Calculated properties

crystal & system & theory & remark & result \\
\hline
p(2×2) asymmetric-dimer reconstruction of clean Si(100) & Mg atom (in C5H5Mg; bonded to 5 C, and to 2 Si of the surface) of the adsorbed product of the step MgCp2 → Mg(C5H5)* + C5H5*, adsorbed at a surface density of 0.85 × 10¹⁴ per cm² & r2SCAN+rVV10 & the product may have lower forms & shortest bond length Mg-C 2.32 Å; longest bond length Mg-C 2.35 Å; shortest bond length Mg-Si (to the surface) 2.73 Å; longest bond length Mg-Si (to the surface) 2.75 Å; height above the adsorbate-free surface's top heavy atom 1.6 Å \\
clean Co(0001) & Mg atom (bonded to 3 C, and to 3 Co of the surface) of intact adsorbed MgCp2, adsorbed at a surface density of 1.19 × 10¹⁴ per cm² & r2SCAN+rVV10 & partly dissociated, with a bond stretched by over 18%; at best metastable, as a reacted form is lower & shortest bond length Mg-C 2.31 Å; longest bond length Mg-C 2.43 Å; shortest bond length Mg-Co (to the surface) 2.60 Å; longest bond length Mg-Co (to the surface) 2.79 Å; height above the adsorbate-free surface's top heavy atom 2.2 Å \\